Calculations on the (110) surface of Zr2MnRh (P4/mmm) (6.8 Å film) with GGA-PBEsol yield an average nearest-neighbour interatomic distance of 2.696 Å, a slab thickness between the outermost nuclei of 4.648 Å and a shortest interatomic distance d_min of 2.625 Å. With GGA-PBEsol, we obtain for a (001) surface slab of V2W5 (film thickness ~14 Å, {310}-oriented with respect to the parent cubic axes) an electronic density of states near the Fermi level (within about 0.2 eV) of 0.662 states/eV per atom. With HSEsol, we obtain for a (110) film of PdCuZnAl (about 11 Å thick, with Sn for the outermost Al) a work function of 4.62 eV. Calculations on YScSi3Ge3 (C2/m, no. 12) with BEEF-vdW (remark: doubtful: it includes the strain energy of another functional's geometry) yield an energy of mixing ΔE_mix (reference states: Y2Si3Ge3 and Sc2Si3Ge3, both in space group C2/m) of 15.22 meV per atom. Calculations on the (110) surface of ScHfAg4 (P4/mmm) (9.9 Å film) with MS1 yield a work function of 4.27 eV. With EAM (force field), we obtain for Co3PtNi3 (P63/m, no. 176) (remark: without LO-TO splitting) an ω_max(Γ) of 305 cm⁻¹. Calculations on antimony replacing zirconium (site 1 of 4) in Zr5Te6 (P-3m1, no. 164) (site fraction 1/15) with GGA-PBEsol yield an electronic density of states near the Fermi level (within about 0.4 eV) of 0.657 states/eV per atom. With PBEsol+DMFT, we obtain for Ta2VO6 (C2/m, no. 12) a largest long-lived d-shell local moment in the paramagnetic state of 2.954 μB and a largest instantaneous d-shell magnetic moment of 3.018 μB. With GGA-PBEsol, we obtain for a neutral H interstitial in Rb2KRhCl6 (P-3m1) (30-atom cell, from the pure elements) a formation energy of 1.19 eV. With r2SCAN+SOC, we obtain for the (10-10) surface of LaPdIn (P-62m) (6.6 Å film) a work function of 2.58 eV. Calculations on Se substituting for I (site 2 of 2) in SrI2 (R-3m) (1 in 16) with PBEsol+SOC yield a total spin moment per cell of 0.942 μB, a maximum atom-resolved spin moment of 0.398 μB and a maximum absolute m_orb over all atomic sites of 0.016 μB. With HSE, we obtain for the (100) facet of MgSeO4 (I-4, no. 82) (10.8 Å thick film) (remark: doubtful: it includes the strain energy of another functional's geometry) a surface energy per unit area of 0.42 J/m^2. Calculations on Ga substituting for Cd (site 2 of 5) in Cd5Zn3S8 (P3m1) (1 in 15) with r²SCAN yield a substitutional energy of 1.02 eV. With LDA, we obtain for the (001) surface of CoPSe (P213) (5.5 Å film) (remark: doubtful: it includes the strain energy of another functional's geometry) a surface energy per unit area of 0.66 J/m^2. With r²SCAN, we obtain for lead replacing magnesium in BaMgAg (Pnma, no. 62) (site fraction 1/8) a substitutional energy of -0.95 eV. Calculations on a neutral Ni vacancy (next to 8 Al, 1 Ir and 5 Ni) in IrPt2Ni3Al6 (P4mm) (48-atom cell) with optB86b-vdW (remark: doubtful: a reported test of magnetic order or of stability may not show what is said of it) yield an electronic density of states near the Fermi level (within about 0.4 eV) of 0.358 states/eV per atom.